Simulation summary

When Nd3PbN [No. 221] is calculated with DFT (r2SCAN), the theoretical band gap is 0.00 eV. We ran PET-OMAD-S (machine-learned potential) on LiHfPtTl [F-43m] and found that its shear modulus (Hill average) is 48.80 GPa, its Young's modulus (Hill average) is 130.4 GPa, its elastic constant C11 is 163.1 GPa, its elastic constant C12 is 117.9 GPa, its elastic constant C44 is 81.19 GPa and its Poisson's ratio (Hill average) is 0.337. When TaZr3C2N2 [P-6m2] (on the lattice of TaNb3C2N2) is calculated with DFT (PBEsol), the resistivity from phonons at 300 K (in the basal plane) is 26.58 μΩ cm, the resistivity from phonons at 300 K (along c) is 18.88 μΩ cm, the electron-phonon coupling constant λ is 0.587 and the electrons' mean free path at 300 K is 6.627 nm. We ran optB88-vdW on TaNbMo2P4 [No. 38] and found that its theoretical band gap is 0.00 eV. When Sr2In3Sn [No. 8] is calculated with hybrid DFT (HSE06), the density of states within about 0.2 eV of the Fermi level is 0.343 states/eV per atom. When YPb2 [No. 11] is calculated with hybrid DFT (HSE06), the theoretical band gap is 0.00 eV. We ran MACE-MPA-0 (machine-learned potential) on LaCu2BiO2Se2 [No. 99] (biaxially strained by +1% in the (100) plane) and found that its lowest optical phonon at the zone centre (negative if imaginary) is 11.69 cm⁻¹. We ran DFT (PBEsol) on Fe3CoMn2 [No. 123] (under 10 GPa) (remark: doubtful; without LO-TO splitting) and found that its top optical phonon is 295 cm⁻¹.